Simulation summary

| crystal | space group | case | theory | remark | ω_max(Γ) [cm^-1] |
|---|---|---|---|---|---|
| TiMoS4 | R3m | -0.8% uniaxial strain along [1-100] | r²SCAN+D3(BJ) | without LO-TO splitting | 457 |